DFT results

* TiPbCu₂Se₄ (I-4): DFT-PBE theoretical smallest direct gap 0.759 eV